Computed values

## CH3CH2CH* → CH3CH2C* + H* on Si/Ti-terminated Ti5Si3(0001)
rev-vdW-DF2 results
remark: not checked against measurements; the program warned about an electronic state
ΔEr (each adsorbed species calculated separately): -1.07 eV

## reaction Al(CH3CH(CH2)CH3)2(acac)* → Al(CH3CH(CH2)CH3)2* + acac* on Al/Cu-terminated θ-CuAl2(101), acac: acetylacetonate
RPBE//rev-vdW-DF2 results
remark: this method puts whole depositions too far uphill
ΔEr (each adsorbed species calculated separately): -0.40 eV

## reaction Al(MeCp)I2* → AlI2* + (MeCp)* on Al-terminated D023-ZrAl3(110)
r2SCAN+rVV10//rev-vdW-DF2 results
remark: this method puts whole depositions too far uphill
ΔEr (each adsorbed species calculated separately): -0.12 eV

## hydrogenated a-SiCN containing 21 atom % H (Si46N32C26H28 supercell), reaction Si-C + HCl → Si-Cl + H-C of one molecule with one Si-C bond, minimum over the sampled bonds of this type
r2SCAN on r2SCAN+rVV10 geometries results
remark: the same calculation in r2SCAN+rVV10 missed its lab check on reaction energies; the glass is a bond-switching model; this glass's gap and easiest reactions may be those of defects; may be too high, as the bonds picked for it gave no value
energy of the product minus that of the free molecule plus the empty glass: -1.02 eV

## dissociation of adsorbed Mo(NH3)P(PF3) into adsorbed Mo(NH3)(PF3) and P on Mo/N-terminated β-Mo2N(001)
RPBE//rev-vdW-DF2 results
remark: this method puts whole depositions too far uphill
ΔEr (each adsorbed species calculated separately): 0.30 eV

## Al(acac)Cl2* → AlCl2* + acac* on the Al-terminated Ni2Al3(10-11) surface, acac: acetylacetonate
RPBE//rev-vdW-DF2 results
remark: this method puts whole depositions too far uphill
ΔEr (each adsorbed species calculated separately): 0.22 eV

## stepped Si(001)-(2×1) (rebonded SB steps, otherwise clean), reaction PH2* → PH* + H* (decomposition of an adsorbed fragment; the group's H moves to a surface Si atom that is three or more bonds from its site, and its P atom bonds to a surface Si atom that is bonded to its site) at two neighbouring rebonded atoms at a step's foot (Si-PH2 and Si-H), cell cross-section 4.73 nm² parallel to the surface
rev-vdW-DF2//r2SCAN+rVV10 results
remark: not checked against measurements; a bare dimer is flat rather than buckled in some state; its electronic state is in doubt; the steps were kept buckled, though a level form with spins is lower in some methods
ΔrE: -0.37 eV
reaction energy to the product at the most stable site found: -0.25 eV

## LiF(100) facet, ligand transfer F* + Al(NMe2)3 → NMe2* + AlF(NMe2)2, which hands NMe2 to a top Li atom (originally bonded to 5 F), simulation cell with a 1.18 nm² cross-section parallel to the surface
r2SCAN+rVV10 results
remark: not checked against measurements; a surface atom is also pulled from its site
energy change from the separated reactants to the products as adsorbed, desorption not included: 0.70 eV

## hydroxylated m-HfO2(001) with 7.6 bridging OH per nm², reaction O-H* + O-InMe2* → (O)2InMe* + CH4 (later ligand exchange; following O-H* + InMe3 → O-InMe2* + CH4; the grafted In is bonded to two O of the surface), calculated in a cell of 1.06 square nanometers
RPBE//r2SCAN+rVV10 results
remark: not checked against measurements
energy of the separated products relative to the initial state: -0.68 eV
reaction energy to the adsorbed products, before desorption: -0.52 eV
desorption energy E_des of the gaseous product: -0.16 eV

## CF3C(O)CCOH* → CF3C(O)CCO* + H* on Rh(100)
r2SCAN+rVV10//rev-vdW-DF2 results
remark: not checked against measurements
ΔEr (each adsorbed species calculated separately): 0.07 eV

## La2Hf2O7 glass, reaction Hf-O + NH3 → Hf-NH2 + H-O of one molecule with one Hf-O bond, minimum over the sampled bonds of this type
rev-vdW-DF2 on r2SCAN+rVV10 geometries results
remark: the same calculation in r2SCAN+rVV10 missed its lab check on reaction energies; a learned potential made the glass; the search is unsure in glasses with a metal; the attacked bond doesn't fully break
energy of the product minus that of the free molecule plus the empty glass: 0.23 eV

## otherwise clean Ge(001)-2×1, strained by +1.5% in its plane, reaction GeH3* → GeH2* + H* (decomposition of an adsorbed fragment; the group's H moves to a surface Ge atom that is two bonds from its site, and its Ge atom bonds to a surface Ge atom that is two bonds from its site) at the two atoms of one dimer (Ge-GeH3 and Ge-H), 2.64 nm² cell
HSE06-D3(BJ)//r2SCAN+rVV10 results
remark: not checked against measurements
reaction energy to the product at the most stable site found: -0.30 eV

## HCOOH* → COOH* + H* on Mo(321) precovered with 6.3 Br/nm², 1.11 nm² of surface per periodic cell
rev-vdW-DF2 results
remark: not checked against measurements
ΔEr (each adsorbed species calculated separately): -0.60 eV

## a-SiO2 with OH:Si = 1:6 (Si36O75H6 cell), reaction Si-OH + HBr → Si-Br + H2O of one molecule with one Si-OH bond, at one 1.61 Å bond in a linkage with Si–O–H angle 125°, chosen for a low saddle-point energy, nearest neighbours 4 O for the attacked Si and 1 H plus 1 Si for the leaving O
PBE0-D3(BJ) on r2SCAN+rVV10 geometries results
remark: the same calculation in r2SCAN+rVV10 missed its lab check on reaction energies; the glass is a bond-switching model
ΔE_rxn (vs. free molecule + empty glass, by-product removed to the gas phase, negative = favourable): 0.45 eV

## Ge(001)-(2×1) with all other surface sites capped by Cl, reaction CH3* + H* → CH4(g) (recombinative desorption) at the two atoms of one dimer (Ge-CH3 and Sn-H), cell cross-section 2.56 nm² parallel to the surface
r2SCAN+rVV10 results
remark: not checked against measurements; the surface rearranged as it relaxed
reaction energy including product desorption: 0.72 eV
reaction energy to the adsorbed products, before desorption: 0.46 eV
E_des of the gaseous product: 0.26 eV

## Si22C22O33H66 model of organosilicate glass (SiCOH) with a methyl-to-silicon ratio of 1, reaction Si-CH3 + CH3OH → Si-OCH3 + CH4 of one molecule with one Si-CH3 bond, for one representative 1.84 Å Si–C bond, attacked Si coordinated by 3 O and 1 C, leaving C by 3 H and 1 Si, at 110°, 111° and 112° to the breaking bond
r2SCAN on r2SCAN+rVV10 geometries results
remark: the same calculation in r2SCAN+rVV10 missed its lab check on reaction energies; the glass is a bond-switching model
ΔE_rxn (vs. free molecule + empty glass, by-product removed to the gas phase, negative = favourable): -1.14 eV

## CH3OH* dissociation into CH3* and OH* on Ir(111) with 2.9 preadsorbed PF3 per nm², 1.03 nm² of surface per periodic cell
r2SCAN+rVV10//rev-vdW-DF2 results
remark: not checked against measurements
ΔEr (each adsorbed species calculated separately): -0.10 eV

## elementary step CH2C(C)O* → CH2CC* + O* on the Al/Cu-terminated η2-CuAl(001) surface, with cell axes ordered b < c < a
optB88-vdW//rev-vdW-DF2 results
remark: not checked against measurements
ΔEr (each adsorbed species calculated separately): -0.22 eV

## the reaction CH2CHCH2* + O* → CH2CCH2* + OH* on Pt(111)
r2SCAN+rVV10//rev-vdW-DF2 results
remark: not checked against measurements
ΔEr (each adsorbed species calculated separately): 0.19 eV

## surface step HI* + Cl* → HCl* + I* on an Ru(0001) slab carrying 5.9 preadsorbed Cl atoms per nm², 1.02 nm² of surface per periodic cell
optB88-vdW//rev-vdW-DF2 results
remark: not checked against measurements
ΔEr (each adsorbed species calculated separately): -0.50 eV

## non-crystalline SiOₓ of composition x = 1.75 (Si40O70 cell), reaction Si-O + HCl → Si-Cl + H-O of one molecule with one Si-O bond, mean of representative bonds, n = 3
PBE0-D3(BJ) on r2SCAN+rVV10 geometries results
remark: the same calculation in r2SCAN+rVV10 missed its lab check on reaction energies; the glass is a bond-switching model
energy of the product minus that of the free molecule plus the empty glass: 1.04 eV

## fluorinated β-Ga2O3(010) with 11.6×10¹⁴ F/cm², ligand transfer F* + SiH2Cl2 → Cl* + SiH2FCl, which hands Cl to a top Ga atom (originally bonded to 3 F and 2 O), simulation cell with a 1.37 nm² cross-section parallel to the surface
r2SCAN+rVV10 results
remark: not checked against measurements; the ligand ends on another atom; the surface is metastable, as it has a lower form
ΔE (most strongly bound state found → separated products): 0.96 eV

## reaction MoH2Cp2* → MoHCp2* + H* on Mo/Si-terminated tetragonal MoSi2(110)
optB88-vdW//rev-vdW-DF2 results
remark: this method puts whole depositions too far uphill
ΔEr (each adsorbed species calculated separately): 0.32 eV

## (0001) surface of fluorinated α-Al2O3, 15.3 F atoms/nm², ligand transfer F* + AlCl2(CH3) → Cl* + AlFCl(CH3), which hands Cl to a top Al atom (originally bonded to 3 O and 3 F), simulation cell with a 1.37 nm² cross-section parallel to the surface
r2SCAN+rVV10 results
remark: not checked against measurements; a surface atom is also pulled from its site
energy change from the separated reactants to the products as adsorbed, desorption not included: 0.79 eV

## SiH2Cl2* → SiH2Cl* + Cl* step on Co/Si-terminated CoSi(100) carrying 0.6 preadsorbed 1,4-diisopropyl-1,4-diazabutadiene (iPr-dad) ligands per nm², 1.56 nm² cell, iPr-dad: 1,4-diisopropyl-1,4-diazabutadiene
r2SCAN+rVV10//rev-vdW-DF2 results
remark: not checked against measurements; the energy of spin polarization is rev-vdW-DF2's; an adsorbed state may be short-lived; the slab's lower magnetic state isn't used
ΔEr (each adsorbed species calculated separately): -0.36 eV

## reaction Ni(acac)2* + H* → Ni(acac)* + Hacac* on Al-terminated NiAl(100), Hacac: acetylacetone (enol), acac: acetylacetonate
RPBE//rev-vdW-DF2 results
remark: this method puts whole depositions too far uphill
ΔEr (each adsorbed species calculated separately): -0.29 eV

## the reaction CH3CH2CH2CH2* → CH3CH2CH2CH* + H* on Co/Si-terminated CoSi2(110)
r2SCAN+rVV10//rev-vdW-DF2 results
remark: not checked against measurements
ΔEr (each adsorbed species calculated separately): -0.14 eV

## reaction Ti(N(CH3)2)3(Cp)* + H* → Ti(N(CH3)2)3* + CpH* on Si-terminated C49-TiSi2(021) (axes a < c < b)
optB88-vdW//rev-vdW-DF2 results
remark: this method puts whole depositions too far uphill
ΔEr (each adsorbed species calculated separately): -0.55 eV

## H-terminated 4H-SiC(0001) (one H per surface Si atom), etch step (*C)SiH3 + *Si-H → *C-*Si + SiH4(g), where the two that stay were already bonded before the step (SiH4 leaving, with a neighbour's H; once the site has reacted with 2 H2), computational cell spanning 0.98 nm² in the surface plane
RPBE//r2SCAN+rVV10 results
remark: r2SCAN+rVV10 missed its lab check on desorption; may include the relief of strain in an etched pit; on the hexagonally stacked one of this polytype's two terraces
energy change on reaction to the separated products: 0.17 eV

## cyclo[CH(SiI)CHCHCHCH]* → Cp(ads) + SiI* on the Si-terminated (110) surface of Mo5Si3
optB88-vdW//rev-vdW-DF2 results
remark: not checked against measurements; a bond is so stretched that an adsorbate may be little more than its pieces
ΔEr (each adsorbed species calculated separately): 0.21 eV

## the reaction Si2H6* → 2 SiH3* on Ni/Si-terminated NiSi(111) precovered with 6.9 Cl per nm², 1.16 nm² cell
optB88-vdW//rev-vdW-DF2 results
remark: not checked against measurements
ΔEr (each adsorbed species calculated separately): -0.42 eV

## GeS2 glass, reaction S-S + H2O → S-OH + H-S of one molecule with one S-S bond, minimum over the sampled bonds of this type
PBE0-D3(BJ) on r2SCAN+rVV10 geometries results
remark: the same calculation in r2SCAN+rVV10 missed its lab check on reaction energies; a learned potential made the glass
energy of the product minus that of the free molecule plus the empty glass: 0.67 eV